First-principles data

Crystal; Symmetry; Case; Functional; Remark; Result
Be2PtNi; Fm-3m; -; DFT (PBE); -; mean atomic volume 10.3 Å3/atom
Cs2NaInF6; Fm-3m; -; DD-r2SCANH with spin-orbit coupling; -; difference between the lowest direct and fundamental band gaps (E_dir − E_g) in DD-r2SCANH 0.00 eV
L21 AlTaNi2; -; (110) surface plane, no spin; DFT (r2SCAN); -; surface energy per unit area 2.20 J/m^2
Pt2YSi2; C2/m; -; DFT (PBEsol); -; "density ρ 10.43 g cm⁻³; DOS at the Fermi level 0.30 per eV per atom"
BaUO4 (barium monouranate); I41/a; (114) surface plane; r2SCAN+rVV10; -; ionisation energy 4.93 eV
double perovskite InBa2SbO6; -; -; r2SCAN+rVV10; -; mean atomic volume 14.1 Å3/atom
crystal of GeO2 with gallium doping of 10^16 per cm³, thermally annealed at 900 °C following 900 °C growth at anion share 1 under hydrogen at 10^−0.5 bar; -; -; our DFT code (r2SCAN); hydrogen from H2 or its compound with the anion, whichever gives it the lower chemical potential; "Fermi level E_F at T = 300 K 0.217 eV; E_A − E_V 0.112 eV; log₁₀ of the solute saturation concentration in cm⁻³ 20.20"
Si:In ([In] = 10^15.3 cm⁻³) grown at 1100 °C; -; -; HSE (25% exact exchange in Si, 33% in Ge) defect energies with mass action; -; decimal logarithm of the hole number density per cubic centimetre 15.28
Pb(HF)(AsF6)2; P21/c; -; DFT (r2SCAN); -; enthalpy of formation -2.29 eV/atom
InSeO5H; P-1; gap: HSE06; the Bethe-Salpeter equation (on r2SCAN's bands); -; "S_1 exciton binding energy (BSE) 0.874 eV; energy separation from S_1 to the first bright excitonic state 464 meV; total oscillator strength density of the lowest-lying bright exciton 0.15 per nm³; f_osc (first bright exciton, optimal polarization) 0.5 per nm³; singlet–triplet energy gap ΔE_ST 378.6 meV"
ThNiBa2O6; Fm-3m; -; r2SCAN+U; -; mean atomic volume 14.4 Å3/atom
Co2 sandwiched between the Pt substrate and the Ag1 overlayer; -; -; Quantum ESPRESSO (ultrasoft); -; electron work function 4.49 eV
H–Si(O)(O)–S–Si–OH dimers at +2% strain; -; -; VASP (PBE, half hole); -; "O 1s core-level shift 0.06 eV; Si 2p XPS shift of the right-hand atom 1.40 eV"
crystal of WSe2 with tantalum doping of 10^20.7 per cm³, thermally annealed at 425 °C following 1100 °C growth at anion share 0.3 under hydrogen at 10^−3.5 bar; -; -; our DFT code (r2SCAN); -; "decimal logarithm of the hole number density per cubic centimetre 20.70; E_A − E_V 0.0911 eV; log₁₀ of the solute saturation concentration in cm⁻³ 21.02; supersaturation in energy terms -0.223 eV"
BAs, doped with 10^16.5 cm⁻³ Be, grown at 900 °C with anion share 1 and 10^−2 bar of hydrogen, annealed at 900 °C; -; -; VASP (PBEsol); -; "decimal logarithm of the hole number density per cubic centimetre 16.48; E_A − E_V 0.0454 eV; supersaturation in energy terms -1.06 eV"
AcOI (actinium oxide iodide); P4/nmm; -; hybrid DFT (HSE06); -; calculated energy gap 4.80 eV
NC|Si2|CH3 at +1.9% strain with 25×10¹² electrons per cm²; -; -; DFT (r2SCAN); -; "Stark contribution to the band-gap shift 12 meV; gate bias -0.844 V; gate-stack CET 1.68 nm"
Ga4SbAs3; Pmn21; -; r2SCAN+rVV10; -; magnetic moment per atom 0.00 μ_B/atom
Pt2Hf; Pnma; (013) surface plane; DFT (r2SCAN); -; WF 4.64 eV
MgI; P-3m1; -; a fit to the RPA's screening (on r2SCAN's bands); -; range-separation parameter 1.06 Å⁻¹
Pt6Li2Cs; P-62m; -; DFT (PBE); -; enthalpy of formation -0.34 eV/atom
c-trizirconium tetranitride; -; (211) surface plane; r2SCAN+rVV10; may be polar; surface energy per unit area 2.42 J/m^2
Au2Np; P6/mmm; -; DFT (r2SCAN); -; magnetic moment per atom 0.00 μ_B/atom
2H-CuYO2; P63/mmc; -; BEEF-vdW; -; mean atomic volume 15.9 Å3/atom
α-indium(III) iodate; -; -; HSE06+D3; -; calculated energy gap 5.05 eV
ScCuSe2; C2/m; -; DFT (r2SCAN); -; mean atomic volume 20.8 Å3/atom
AuCeSb; P63/mmc; -; r2SCAN+rVV10; -; mean atomic volume 25.8 Å3/atom
AuBaSi; Immm; (013) surface plane; DFT (r2SCAN); -; surface energy per unit area 0.75 J/m^2
CdI2-type magnesium diiodide; -; (0001) surface plane; DD-RSH-CAM, with the vacuum from r2SCAN+rVV10; -; "E_vac − E_VBM (DD-RSH-CAM, lowest-energy surface) 7.34 eV; depth of the DD-RSH-CAM conduction band minimum below the vacuum level 2.05 eV"
Pb4RhCs; P4/nbm; (001) surface plane; DFT (PBE); -; WF 1.31 eV
crystalline PtAl2 (C1) at Al-richness level 0.7; -; -; our DFT code (PBE, five facets); -; "proportion of the predominant facets 72.1 %; ⟨Φ⟩ 4.22 eV; scatter in the work function φ 109 meV; average surface stress -0.952 N/m"
Ni4CsS4; Cmmm; -; DFT (PBE); -; magnetic moment per atom 0.00 μ_B/atom